LaAgSeTe (R3m, no. 160) by PET-MAD-S 1.6+D3(BJ) (machine-learned potential) (remark: doubtful: it relaxed to a cell whose proportions differ from the given one's by over 8%) -> minimum optical phonon frequency ω_min at the Γ point (imaginary modes negative) 48.20 cm-1
ordered Ge0.25Si0.75O2 (Cmmm, no. 65) by HSE06@PBE -> theoretical band gap 5.55 eV
KIn2CP (P4mm, no. 99) by r2SCAN meta-GGA (remark: doubtful) -> D(E) averaged from about 0.2 eV below to about 0.2 eV above E_F 0.111 states/eV per atom
Hg2Ca2AsSb (P4mm, no. 99) by GGA-PBE -> theoretical band gap 0.00 eV
Si2GeO6 (C222) by DFT-LDA -> electron effective mass m* 0.54 m_e
Pb4SnSe5 (I4/mmm, no. 139), under +2.25% shear between [100] and [001] by PET-OMAD-S (machine-learned potential) -> strain energy per atom 0.453 meV/atom, stress in shear 0.227 GPa
SnSi5 (P21/m, no. 11) by GGA-PBEsol (remark: doubtful: the gap is so narrow that the bands may be crossed or inverted) -> theoretical E_g (direct) 0.200 eV
Pb3S2Se (Immm, no. 71), -0.75% [100] uniaxial strain by GGA-PBEsol -> strain energy per atom 0.290 meV/atom, stress along the uniaxial loading direction (positive for tension) -0.465 GPa
CS2 (Ima2) by GGA-PBEsol -> density 2.216 g/cm^3, mean NN distance 1.833 angstrom, unit-cell parameter a 10.09 angstrom, cell parameter along the b axis 8.917 angstrom, lattice parameter c 5.072 angstrom, average S-site bond length (2 nearest neighbors) 1.845 angstrom; vs experiment: CS2 (Cmce): density 1.554 g/cm³
wurtzite InN (P63mc, no. 186), +0.8% [0001] uniaxial strain by HSEsol -> theoretical band gap 0.64 eV; vs experiment: unstrained InN (P63mc): band gap 0.7 eV (approximate)
MgSiO3 (Cm, no. 8) by SevenNet-l3i5+D3(BJ) (machine-learned potential) -> minimum optical phonon frequency ω_min at the Γ point (imaginary modes negative) -48.33 cm-1
ordered AlSe0.75S0.25 (P3m1, no. 156) by HSE06 hybrid DFT -> theoretical band gap 1.92 eV